Computed values

- Sr₃CaSO₃ [#38]: r2SCAN meta-GGA (remark: doubtful: the cell and its end members may not have kept one structure) alloy formation enthalpy from the Cmmm parent compounds Sr₃CaO₄ and Sr₃CaS₄ 125.2 meV/atom